With hybrid DFT (HSE06), we obtain for Mn3Fe(PO4)6 (R3) a theoretical gap of one spin of 3.23 eV.

Calculations on C16H16N2O10Zn (P1) with r²SCAN+rVV10 yield a nearest neighbours (H–O) of 0.97 Å, a nearest neighbours (H–C) of 1.08 Å, a nearest neighbours (C–O) of 1.23 Å, a nearest neighbours (N–C) of 1.35 Å, a nearest neighbours (C–C) of 1.37 Å and a nearest neighbours (Zn–O) of 1.94 Å.

Calculations on tetragonal Zr2Fe with r²SCAN + spin-orbit coupling yield a magnetic anisotropy constant of -1.08 MJ/m³, a magnetic anisotropy energy of -0.39 meV per magnetic atom and a spin magnetisation of 0.33 T.

With r²SCAN + spin-orbit coupling, we obtain for SrGe2O5 (P-1) a valence spin splitting of 0.00 meV, a valence spin splitting coefficient α of 0.00 eV Å, a conduction spin splitting of 0.00 meV and a conduction spin splitting coefficient α of 0.00 eV Å.

Calculations on Sc3Hf2Zr3 intermetallic (Immm) with DFT (r2SCAN) yield a formation energy of 0.07 eV per atom.

With DFT (r2SCAN), we obtain for MgCu9In2 (R-3m) an absorption of a small sphere in water (400 to 700 nm) of 19 μm²/μm³ and an absorption of a small sphere in water (700 to 1350 nm) of 2.6 μm²/μm³.

Calculations on Ho6Zn23 (Fm-3m) with DFT (r2SCAN) yield an elastic constant (C11) of 136 GPa, an elastic constant (C12) of 62.8 GPa and an elastic constant (C44) of 60.4 GPa.

With r²SCAN+U, we obtain for Cs3MnF6 (cesium manganese fluoride) (I4/mmm) a site moments (Mn) of 3.31 μB.

Calculations on Ni2SbO3 (P-1) with r²SCAN+U yield a volume of 13.8 Å³ per atom.

With DFT (r2SCAN), we obtain for Sc2NiP (scandium nickel phosphide) (Amm2) a states at the Fermi level of 0.48 per eV per atom.

Calculations on KNd2NbO6 (potassium neodymium niobium oxide) (C2/m) with r²SCAN shifted to the HSE06 gap yield a refractive index at long wavelengths of 1.96, an electronic permittivity of 3.85, a refractive index at 589 nm of 2.00, a birefringence at long wavelengths of 0.019, a birefringence at 589 nm of 0.022 and a Abbe number of 38.

With r²SCAN+rVV10, we obtain for La4Bi2SbAs (P2/m) a quadrupole coupling size (As) of 4.69 MHz and a highest NQR line (As) of 2.45 MHz.

With DFT (r2SCAN), we obtain for SrIrF6·2H2O (P21/c) a net magnetic moment of 0.07 μB per atom.

With DFT (r2SCAN), we obtain for BaGe (barium germanide) (Cmcm) an elastic constant (C44) of 11.6 GPa, an elastic constant (C55) of 40.9 GPa and an elastic constant (C66) of 16.5 GPa.

With r²SCAN+rVV10, we obtain for C20H6F10N2 (P-1) a distance to the next valence band of 0.59 eV.

With DFT (r2SCAN), we obtain for La2InGa2 (C2/m) a resistivity times mean free path along worst axis of 80.0 ×10⁻¹⁶ Ω m².